Simulation summary

| compound | space group | system | method | remark | result |
|---|---|---|---|---|---|
| monoclinic SrBiBS4(110) surface | C2/m, monoclinic | film thickness 11.2 Å | PBEsol+D3(BJ) | - | ionization potential 5.45 eV |
| tetragonal Co2AgZn9 | P4/mmm, tetragonal | - | DFT (r2SCAN) | - | D(E) averaged from about 0.4 eV below to about 0.4 eV above EF 0.416 states/eV per atom |
| orthorhombic Ag4Cu(110) surface | Pmmm, orthorhombic | film thickness 9.1 Å | hybrid DFT (HSE06) | - | calculated Eg 0.00 eV |
| tetragonal NiAuSn4(101) surface | P4/mmm, tetragonal | film thickness 3.7 Å | DFT (r2SCAN) | - | D(E) averaged from about 0.2 eV below to about 0.2 eV above EF 0.572 states/eV per atom |
| trigonal Ca2Pd6Sb3 | P31m, trigonal | In at the Sb position, substituted fraction x = 1/9 | rev-vdW-DF2 | - | D(E) averaged from about 0.4 eV below to about 0.4 eV above EF 0.436 states/eV per atom |
| YPd5Al2 | I4/mmm | (100) surface, 6.1 Å film | hybrid DFT (HSE06) | doubtful | D(E) averaged from about 0.2 eV below to about 0.2 eV above EF 0.244 states/eV per atom |
| tetragonal Ca4Ag3Bi8 | P-4m2, tetragonal | neutral Bi monovacancy (site 1 of 4), 30-atom simulation cell | BEEF-vdW | - | D(E) averaged from about 0.4 eV below to about 0.4 eV above EF 0.512 states/eV per atom |
| monoclinic Y3Ge2Si2 | C2/m, monoclinic | - | PET-OMat-S (machine-learned potential) | - | B0 79 GPa |
| TaNiSi | R-3m | (10-11) surface, 13.2 Å film | DFT (PBEsol) | - | D(E) averaged from about 0.2 eV below to about 0.2 eV above EF 0.754 states/eV per atom |
| cubic RhAsS | P213, cubic | - | MACE-MPA-0 (machine-learned potential) | - | average volume per atom 16.8 A^3/atom |
| tetragonal Cs2ZrBr5I | I4mm, tetragonal | neutral I monovacancy, 36-site supercell, all Δμ = 0 relative to the elemental phases | r²SCAN+rVV10 | - | defect formation energy 2.97 eV |
| chalcopyrite AgInS2 | I-42d | Ta substituting for Ag, 1 in 10 | r²SCAN+D3(BJ)-ATM | doubtful: it includes the strain energy of another functional's geometry | substitutional energy 2.36 eV |
| trigonal SrRh2O6 | P-31m, trigonal | - | r²SCAN-L | - | net magnetic moment μ 0.44 μB/atom |
| CsK2Au3Sb2 | R-3m | Rb substituting for Cs, 1 in 4 | hybrid DFT (HSE06) | - | calculated largest spacing between adjacent energy levels near the Fermi level 1.455 eV; calculated energy gap between occupied and unoccupied states 1.455 eV |
| TiCoNiZn | F-43m | neutral Zn vacancy, 32-atom cell, from the pure elements | DFT (r2SCAN) | - | defect formation energy 2.48 eV |
| MgZrPtPd | F-43m | Zn substituting for Mg, 1 in 8 | OFR2 | doubtful: it includes the strain energy of another functional's geometry | substitutional energy 0.35 eV |